Simulation summary

We ran MACE-MPA-0 (machine-learned potential) on ZrNbWC3 in P3m1 and found that its bulk modulus K is 334 GPa. When trigonal Ga3NP2 in P3m1 is calculated with PET-OMat-S (machine-learned potential), the bulk modulus K is 87 GPa. When orthorhombic intermetallic WNb6 in Fmmm is calculated with PET-OMat-S (machine-learned potential), the bulk modulus K is 182 GPa. We ran PET-OMat-S (machine-learned potential) on TlBiTe2 in R-3m and found that its bulk modulus K is 27 GPa.